| Crystal | Space group | lab value | Theory | Result |
|---|---|---|---|---|
| bismuth scandium oxide BiScO3 | R-3 | - | HSE06 | theoretical direct band gap 3.42 eV; theoretical Eg^SOC 3.13 eV; theoretical Eg^dir (with SOC) 3.13 eV |
| K2Se2S | Cmc2_1 | - | HSE06 | theoretical direct band gap 2.02 eV; theoretical Eg^SOC 1.79 eV |
| CsY(BH4)4 | I4_1/a | - | HSE06 | theoretical direct band gap 7.42 eV; theoretical Eg^SOC 7.40 eV |
| olivine-type Ca2GeS4 | - | - | HSE06 | theoretical direct band gap 3.75 eV; theoretical Eg^SOC 3.69 eV |
| francium calcium aluminum fluoride FrCaAlF6 | Imma | - | HSE06 | theoretical direct band gap 8.82 eV; theoretical Eg^SOC 8.58 eV; theoretical Eg^dir (with SOC) 8.60 eV |
| sodium zinc chromium oxide NaZnCrO4 | I-4 | - | HSE06 | theoretical direct band gap 2.59 eV |
| NaNpTaO6 | P-31c | - | r²SCAN+U | theoretical direct band gap 2.56 eV; theoretical Eg^SOC 2.24 eV |
| C8H20BNaO4 | P2_12_12 | - | HSE06 | theoretical direct band gap 6.42 eV; theoretical Eg^SOC 6.39 eV |
| zinc tin fluoride ZnSnF6 | P-31c | - | r2SCAN | theoretical direct band gap 4.64 eV; theoretical Eg^SOC 4.63 eV |
| Ba2PuTaO6 | Fm-3m | - | HSE06 | theoretical direct band gap 1.98 eV |
| Rb2NbO2F3 | Pnma | - | HSE06 | theoretical direct band gap 4.70 eV; theoretical Eg^SOC 4.70 eV |
| strontium calcium tantalum oxide Sr2CaTaO6 | P2_1/c | - | HSE06 | theoretical direct band gap 0.37 eV |
| Cr2S2ICl | Pmm2 | - | HSE06 | theoretical direct band gap 1.43 eV; theoretical Eg^SOC 1.29 eV |
| alpha-Bi2O2(SeO3) | - | - | GW (G₀W₀@r²SCAN) | theoretical direct band gap 4.60 eV; VBM quasiparticle weight Z 0.77; spectral weight of the quasiparticle peak at the CBM 0.82; theoretical Eg^SOC 4.23 eV; theoretical Eg^dir (with SOC) 4.31 eV |
| SrBi2S4 | Cmcm | - | HSE06 | theoretical direct band gap 1.56 eV; theoretical Eg^SOC 0.73 eV; theoretical Eg^dir (with SOC) 0.73 eV |
| manganese chromium oxide Mn3CrO6 | R-3 | - | HSE06 | theoretical direct band gap 2.10 eV |
| Na2Lu(CO3)(PO4) | P2_1/m | - | HSE06 | theoretical direct band gap 6.38 eV; theoretical Eg^SOC 6.35 eV |
| rubidium lithium indium chloride RbLi2InCl6 | R-3 | - | r²SCAN+rVV10 | theoretical direct band gap 4.68 eV |
| Li5CoF8 | Cmmm | - | r²SCAN+U | theoretical direct band gap 3.91 eV |
| FrReF8 | P4/nmm | - | r2SCAN | theoretical direct band gap 2.27 eV; theoretical Eg^SOC 2.23 eV; theoretical Eg^dir (with SOC) 2.26 eV |
| Cu2ZnSiSe4 | I-4 | Cu2ZnSiSe4 (orthorhombic, wurtzite-derived, Pmn21): band gap 2.2 eV; Cu2ZnSiSe4 (wurtz-stannite, Pmn21): smallest direct gap 2.35 eV (300 K) | HSE06 | theoretical direct band gap 1.93 eV; theoretical Eg^SOC 1.90 eV |
| C15H15NO3 | P2_1 | - | HSE06 | theoretical direct band gap 5.14 eV; theoretical Eg^SOC 5.12 eV |
| ternary skutterudite Ge3Ir2Se3 | - | - | r2SCAN | theoretical direct band gap 0.99 eV; theoretical Eg^SOC 0.99 eV |
| rubidium silver hafnium telluride Rb2Ag2HfTe4 | C222 | - | HSE06 | theoretical direct band gap 2.33 eV; theoretical Eg^SOC 2.04 eV; theoretical Eg^dir (with SOC) 2.29 eV |